beta-Si3N4 [P6_3/m, no. 176], iridium-on-silicon substitution (Ir(Si)), charge +1, no free-carrier scattering, 1e20 defects/cm³, averaged over directions by r2SCAN + T-matrix and Boltzmann transport (remark: this method missed its lab check on dopants that give free carriers; the defect's scattering is probably a little low; this method makes the pure crystal's conductivity far too high; a defect's relative effect may be much too large) => lattice thermal conductivity suppression (1 − κ_L/κ_L,0) at 300 K 75 %
Ge(100)-(2×1), with one OH and one H on each dimer, and every OH on the same side of the row, after replacing 1.6 OH per nm² by F, 1.28 nm² cell by RPBE//r2SCAN+rVV10 (remark: r2SCAN+rVV10 missed its lab check on level shifts) => modification-induced vacuum level shift, measured against the potential deep inside the slab 0.51 eV
HfSiO4 [I4_1/amd, no. 141], copper-on-hafnium substitution (Cu(Hf)) by HSE (remark: this method missed its lab check on levels) => emission FWHM at 300 K for hole capture in charge state -3 0.68 eV
Si–N bond cleavage in Si(NHSiH3)(NH2)2-NHSiH3 (a silicon nitride cluster model) by OH⁻ with N(CH3)4⁺ in aqueous solution, 3 further explicit waters, etchant at 1 mol/L, its parts already together, associative path by PBE0-D3(BJ)/SMD//B3LYP-D4 (remark: this method missed its lab check; in ωB97M-V/SMD it lies below a neighboring minimum, so is no barrier from that side) => G(TS3, Si-N breaking) − ΣG(isolated reactants) at 25 °C 44.4 kJ mol⁻¹